Q: What does rev-vdW-DF2 give for Si-terminated NiSi2(111) with one Ni atom 0.7 Å below the surface replaced by Nb?
A: The z(Nb) − z(top atoms of clean surface) is -0.33 Å, the distance of Nb from the ideal lattice position is 0.39 Å, the distance between Nb and the closest Si atom is 2.56 Å, the q_Bader(Nb) is 0.75 e and the maximum host-atom displacement is 0.49 Å.